When a Zn atom (bonded to 5 O; 2.67 Å from the defect) at interstitial H (charge +1; as a hydroxyl; nearest metals Ga at 2.4 Å, Ga at 2.7 Å, Zn at 2.7 Å, Ga at 2.8 Å and Ga at 3.2 Å) in non-crystalline InGaZnO4 is calculated with HSE06 on r2SCAN geometries (remark: such values missed their lab check; a learned potential made the glass; includes a lasting rearrangement of the glass), the nuclear quadrupole coupling constant C_Q of ⁶⁷Zn is -11.5 MHz.